Within r2SCAN+U, FeAgF<sub>5</sub> (space group P-1, triclinic) is found to have a total magnetic moment per atom of 0.00 μ_B/atom.
Sr2SbF (space group Pmmn) was studied in r²SCAN, where its ΔE<sub>f</sub> equals -2.32 eV per atom.
Ti4MnC5 (space group I4/m) (double counting: fixed, bands: r2scan, kelvin: 600) was studied in r2SCAN+DMFT at 600 K with a fixed double counting, where its proportion of states on the magnetic ions at the poorer edge of the DMFT band gap, defined as 0 if the gap is absent or set by a broad band equals 0.00 %.
Within r²SCAN, Al<sub>2</sub>Co<sub>2</sub>Mn<sub>2</sub>SrSi<sub>2</sub> (space group P4mm, tetragonal) is found to have a compression modulus of 84 GPa.
Within a test of r2SCAN's magnetic order (no splitting calculated), NbFeCa<sub>2</sub>O<sub>6</sub> (space group P1, triclinic) (remark: not an altermagnet) is found to have a HSE06-calculated average altermagnetic (AM) splitting of opposite-spin bands of 0.000 eV.
Within r²SCAN, Fe<sub>9</sub>Hf<sub>2</sub>Ge<sub>4</sub>Si<sub>2</sub> (space group R-3m, rhombohedral) is found to have a shear modulus G of 75 GPa and a Young's modulus E of 193 GPa.
Ru<sub>2</sub>CaSe<sub>5</sub> (space group Pc, monoclinic) was studied in r²SCAN, where its ΔE<sub>f</sub> equals -0.76 eV per atom.
NbFeNiAs (space group P21) was studied in r2SCAN+rVV10, where its maximum magnetic moment on an individual atom equals 2.51 μ_B, its net magnetization equals 0.00 T, its Fermi-level spin polarization magnitude equals 0.00 % and its energy by which FM order is favored over the best competing order equals -75 meV per magnetic atom.